At the DFT-PBEsol level, Ge2SiC (space group Pmn21) shows a density of electronic states g(E) within roughly 0.4 eV on either side of the Fermi level of 0.258 states/eV per atom.

At the DFT-r2SCAN level, the (10-10) surface of CaGa2 (space group P63/mmc) (7.7 Å film) shows a work function Φ of 4.59 eV.